Computed values

Compound, Space group, System, Method, Electron-phonon coupling strength
ZrNb2C3, Immm, -, linear response in r²SCAN, 0.75
MoB₂, "R-3m, rhombohedral", spin-orbit: if heavy, linear response in r²SCAN, 0.15
ScNb4C4N, P4/nmm, -, linear response in r²SCAN, 0.82